* amorphous Si3N4, surface groups: 4.3 NH2/nm² + 4.3 NH/nm², reaction OctPO3H2 → C8H18O3P* + H* (by O-H scission, opening one of the surface's Si-N bonds; OctPO3H2 = octylphosphonic acid), cell footprint 2.33 nm², gas pressure set to 10 Pa: transition-state theory on optB88-vdW//r²SCAN+rVV10 (remark: r2SCAN+rVV10 missed its lab check on sticking probabilities; a higher saddle may lie on the way; its edge-sharing tetrahedra may be unusually reactive; one patch of a glass that a learned potential made; the product can fall back, so it assumes a further step that takes 1 s; the slab has a lower form) common logarithm of the net per-site reaction rate in s⁻¹ at 150 °C, competition from other reactions ignored 2.1, common logarithm of the net per-site reaction rate in s⁻¹ at 250 °C, competition from other reactions ignored 1.9, common logarithm of the net per-site reaction rate in s⁻¹ at 350 °C, competition from other reactions ignored 0.2, common logarithm of the net per-site reaction rate in s⁻¹ at 450 °C, competition from other reactions ignored -2.1
* clean Ru(0001), reaction Ru(EtCp)2 → C14H17Ru* + H* (by C-H scission; Ru(EtCp)2 = bis(ethylcyclopentadienyl)ruthenium) at a full inhibitor layer of 3-hexyne (bound by hexyne → C6H9* + ½ H2; 3.2 per nm²), less one molecule per cell,, cell footprint 1.57 nm², gas pressure set to 10 Pa: transition-state theory on r²SCAN+rVV10 (remark: not checked against measurements; assumes that the H is carried off; with estimated vibrations) common logarithm of the net per-site reaction rate in s⁻¹ at 150 °C, competition from other reactions ignored -0.1, common logarithm of the net per-site reaction rate in s⁻¹ at 250 °C, competition from other reactions ignored -0.4, common logarithm of the net per-site reaction rate in s⁻¹ at 350 °C, competition from other reactions ignored -0.6
* methyl-terminated amorphous SiO2 with residual OH (2.8 Si-CH3 and 1.4 OH per nm²), a model of SiOCH, reaction C-H* + RuO4 → C-(RuO4·H)* at a full inhibitor layer of (dimethylamino)dimethyl(octyl)silane (bound by SiMe2(nOct)(NMe2) + H* → SiC10H23* + C2H7N; 0.7 per nm²), cell footprint 1.45 nm², gas pressure set to 10 Pa: transition-state theory on r²SCAN+rVV10 (remark: not checked against measurements; an unconfirmed saddle; one patch of a glass that a learned potential made; the product can fall back, so it assumes a further step that takes 1 s; the slab may have a lower form; with estimated vibrations) common logarithm of the net per-site reaction rate in s⁻¹ at 150 °C, competition from other reactions ignored -8.4, common logarithm of the net per-site reaction rate in s⁻¹ at 250 °C, competition from other reactions ignored -6.8, common logarithm of the net per-site reaction rate in s⁻¹ at 350 °C, competition from other reactions ignored -6.5
* a-Al2O3 with a surface OH coverage of 7.2 per nm², reaction SiMe2(NMe2)2 → SiMe2(NMe2)* + NMe2* (SiMe2(NMe2)2 = bis(dimethylamino)dimethylsilane), cell footprint 1.11 nm², gas pressure set to 10 Pa: transition-state theory on optB88-vdW//r²SCAN+rVV10 (remark: r2SCAN+rVV10 missed its lab check on sticking probabilities; a product has no bond to the surface, and might desorb; one patch of a glass that a learned potential made; other bonds change too; the product can fall back, so it assumes a further step that takes 1 s; the saddle covers only part of the step; the slab has a lower form; with estimated vibrations) common logarithm of the net per-site reaction rate in s⁻¹ at 150 °C, competition from other reactions ignored -9.4, common logarithm of the net per-site reaction rate in s⁻¹ at 250 °C, competition from other reactions ignored -8.3, common logarithm of the net per-site reaction rate in s⁻¹ at 350 °C, competition from other reactions ignored -7.8, common logarithm of the net per-site reaction rate in s⁻¹ at 450 °C, competition from other reactions ignored -7.8